Simulation summary

[r²SCAN+rVV10] ScAu (Pm-3m), (211) surface: surface energy = 1.54 J/m2
[the Bethe-Salpeter equation for an X-ray absorption spectrum (on r²SCAN's bands)] ZnCN2 (R-3m): cross-section at the first peak of the N K edge by the Bethe-Salpeter equation = 2.38 Mb
[r²SCAN+D4] AuAsSe (Pca21): volume = 23.6 Å³/atom
[r²SCAN] Sc2V3O8 (C2/m): largest atomic moment = 1.38 μB, magnetisation = 0.00 T, lead of parallel spins over the best other order = -15 meV per magnetic atom
[r²SCAN] K2TeO3 (P-3): density = 3.49 g/cm³, energy above competing phases = -104 meV/atom, cohesive energy = 3.72 eV/atom
[r²SCAN] ordered Mg0.5Zn0.5Ga(010) (Pnma): work function = 4.19 eV
[r²SCAN] Ru2Ge (Pnma): density = 11.06 g/cm³, energy above competing phases = 98 meV/atom, cohesive energy = 5.57 eV/atom, states at Fermi level = 0.79 per eV per atom
[Boltzmann equation in r²SCAN+rVV10] Bi10Te3 (R-3m) (remark: without scattering by electrons; metallic, and in good metals electrons carry most of the heat; the lattice part leaves out scattering by electrons, so may be too high): mean lattice thermal conductivity at 300 K by the Boltzmann equation in r2SCAN = 1.56 W/(m K)
[r²SCAN] La2GeSi2 (Cmcm): volume = 23.9 Å³/atom
[r²SCAN+D4] 1T-SiTe2: volume = 28.1 Å³/atom
[r²SCAN+DMFT at 600 K, paramagnetic, with an assumed rate for phonons] V6O13 (C2/m): resistivity at 600 K by DMFT = 769 μΩ cm, Seebeck coefficient at 600 K by DMFT = -44 μV/K
[r²SCAN] Nb5Ga3(411) (I4/mcm): work function = 4.15 eV
[r²SCAN] CuAl3P2Se2(001) (P-4m2): surface energy = 0.34 J/m2
[HSE06 with spin-orbit coupling where it matters, averaged at 300 K, over all directions] ordered In2Se0.5S2.5 (Pmmn): mean hole mass in HSE06 = 0.89 mₑ
[r²SCAN] CuSe2 (Pa-3): phonon-limited resistivity at 300 K along the best direction in r2SCAN = 53.44 μΩ cm, ratio of the highest to the lowest resistivity by direction in r2SCAN = 1.00, phonon-limited resistivity at 77 K by Ziman's formula in r2SCAN = 10.52 μΩ cm, rise of the phonon-limited resistivity with temperature at 300 K in r2SCAN = 0.348 % per K, Drude lifetime of the electrons at 300 K in r2SCAN = 6.4 fs, plasma energy in r2SCAN = 3.80 eV [experimental value: CuSe2 (phase not stated): plasma energy 5.4 eV (approximate, free-carrier part with interband transitions removed, reflectivity Drude-oscillator fit)]
[r²SCAN] LaBiO3 (R3c): density = 7.68 g/cm³, energy above competing phases = 83 meV/atom, cohesive energy = 5.40 eV/atom
[PBEsol] Th3Hg2C (Pmmn): density = 12.72 g/cm³, energy above competing phases = -13 meV/atom, states at Fermi level = 0.65 per eV per atom
[HSE06] O'3-NaNiO2 (C2/m): free path beyond which half of the heat is carried at 300 K by the Boltzmann equation in HSE06 = 18.1 nm, share of the heat-carrying phonons' scattering that is by four-phonon collisions at 300 K by the Boltzmann equation in HSE06 = 9.6 %
[a model fitted to full electron-phonon transport (PBEsol, on bands fitted to HSE06's, with spin-orbit coupling)] ZnAl2Te4 (I-4), carriers: holes: best power factor with holes, as a mean over directions, by a model fitted to full matrix elements = 12 μW/(cm K²)
[r²SCAN+rVV10] Na2InBi5(112) (I4/mmm): surface energy = 0.42 J/m2
[r²SCAN] Zr2NbSi2 (P4/mbm), (201) surface: surface energy = 2.17 J/m2
[Boltzmann equation in the hybrid HSE06] CdGaSbS (R3m): share of the lattice thermal conductivity that is tunnelling between modes at 300 K by the Boltzmann equation in HSE06 = 0.50 %, ratio of the best direction's lattice thermal conductivity to the worst's at 300 K by the Boltzmann equation in HSE06 = 1.11, lattice thermal conductivity in its worst direction at 300 K by the Boltzmann equation in HSE06 = 10.83 W/(m K), mean width of the phonons, as a share of their frequency, at 300 K by the Boltzmann equation in HSE06 = 1.04 %, mean lattice thermal conductivity in HSE06 at 300 K = 11.6 W/(m K)
[HSE06] HgGa4Sb4Te (R3m): theoretical band gap = 0.57 eV
[r²SCAN, from the elastic constants] AgHg2BS4 (Pmn21): longitudinal sound speed of a polycrystal = 3.85 km/s, shear sound speed of a polycrystal = 1.83 km/s, Debye temperature from the elastic constants = 221 K
[HSE06] ZnAlPS (Pmn21), temperature: 300: lattice thermal conductivity along c at 300 K by the Boltzmann equation in HSE06 = 18.01 W/(m K)
[r²SCAN+rVV10] PbAl2Br8(021) (C2/m): surface energy = 0.16 J/m2
[r²SCAN] AgAlTe2 (P-4m2): theoretical band gap = 1.07 eV [experimental value: AgAlTe2 (chalcopyrite, I-42d): band gap 2.27 eV (300 K)]
[r²SCAN+D4] Sb8Te3 (R-3m), (01-18) surface: work function = 4.24 eV
[r²SCAN] Pd7Se4 (P21212): plasma energy in r2SCAN = 2.31 eV, resistivity at 300 K of a square wire 8 nm wide in r2SCAN = 90.6 μΩ cm, phonon-limited resistivity at 77 K by Ziman's formula in r2SCAN = 17.71 μΩ cm, Drude lifetime of the electrons at 300 K in r2SCAN = 9.9 fs, rise of the phonon-limited resistivity with temperature at 300 K in r2SCAN = 0.350 % per K, ratio of the highest to the lowest resistivity by direction in r2SCAN = 1.61
[Boltzmann equation in r²SCAN, with Sn's mass set to 72.6] chalcopyrite ZnSnP2, temperature: 300, grain: 20, mass of: Sn, mass: 72.6: share of the lattice thermal conductivity that is tunnelling between modes at 300 K by the Boltzmann equation in r2SCAN, with one element's mass changed = 0.78 %, share of the heat-carrying phonons' scattering that is by four-phonon collisions at 300 K by the Boltzmann equation in r2SCAN, with one element's mass changed = 11.7 %, free path beyond which half of the heat is carried at 300 K by the Boltzmann equation in r2SCAN, with one element's mass changed = 383.3 nm, lattice thermal conductivity along a at 300 K by the Boltzmann equation in r2SCAN, with one element's mass changed = 37.56 W/(m K), lattice thermal conductivity along b at 300 K by the Boltzmann equation in r2SCAN, with one element's mass changed = 37.56 W/(m K), lattice thermal conductivity along c at 300 K by the Boltzmann equation in r2SCAN, with one element's mass changed = 37.36 W/(m K)
[r²SCAN+rVV10] CdAs2 (Pna21): theoretical band gap = 1.24 eV [experimental value: CdAs2 (I4122): band gap 1.0 eV (298 K)]
[r²SCAN] Ga2SnTe (I-42d): magnetic moment = 0.00 μB/atom